DFT results

When SrCa4La3 (Im-3m) is calculated with r²SCAN, the D(E) averaged from about 0.4 eV below to about 0.4 eV above E_F is 1.398 states/eV per atom, the G_Hill is 12.79 GPa, the Hill-averaged Young's modulus is 31.89 GPa, the ω_max(Γ) of the simulation cell is 156.4 cm-1 and the ΔH_mix relative to SrCa (Pm-3m) and CaLa (Pm-3m) is 23.73 meV atom⁻¹.